formula; symmetry; case; theory; result
Nb2Ti6Si7Ge; Pmmm; at 6 GPa; DFT-PBEsol; mean density of states in a window of roughly ±0.4 eV centred on EF 0.570 states/eV per atom
Ga3P2As; P3m1; +1.6% biaxial strain in the (0001) plane, other dimensions held; GW (G0W0 from PBE); theoretical band-gap energy 1.56 eV